Computed values

CuAu-ordered InGaP2 (P-4m2) by DFT-PBE -> volumetric mass density 4.345 g/cm^3, ⟨dNN⟩ 2.449 Å, avg. distance from In to its 4 NNs 2.554 Å, avg. distance from Ga to its 4 NNs 2.415 Å
LaYTaNbO8 (P2) by DFT-PBEsol -> volumetric mass density 6.806 g/cm^3, ⟨dNN⟩ 1.986 Å, a 5.188 Å, unit cell dimension b 5.548 Å, lattice parameter c 5.374 Å, conventional-cell β 96.69 degrees
K3Li (Fm-3m) by DFT-PBEsol -> volumetric mass density 0.937 g/cm^3, ⟨dNN⟩ 4.151 Å, a 9.586 Å, avg. distance from K to its 8 NNs 4.151 Å, avg. distance from Li to its 8 NNs 4.151 Å
TeMoO6 (P4cc) by DFT-PBEsol -> volumetric mass density 5.044 g/cm^3, ⟨dNN⟩ 1.853 Å, a 5.223 Å, avg. distance from Te to its 5 NNs 1.910 Å